First-principles data

formula  system  method  IP [eV]
WMoS₄  2D sheet, +2% in-plane uniaxial strain perpendicular to the shortest lattice vector  vdW-DF  5.82